Computed values

With DFT-HSE06, we obtain for the V_O defect in monoclinic zirconium oxide [P21/c, #14] (in its lowest form at each charge) (remark: not checked against measurements) a transition level above valence band (+2/+1) of 3.67 eV, a pressure coefficient of the transition level's height above the valence band (+2/+1) of -12 meV/GPa and a pressure coefficient of the transition level's depth below the conduction band (+2/+1) of 8 meV/GPa.

Calculations on the Ag_Si defect in 4H-carborundum [P63mc, #186] (on the hexagonal site of Si, net spin 3 μB at charge 0 and 2 μB at charge -1) with DFT-HSE06 (remark: the spin is unsure) yield a transition level above valence band (0/-1) of 1.47 eV and a transition level below conduction band (0/-1) of 1.67 eV.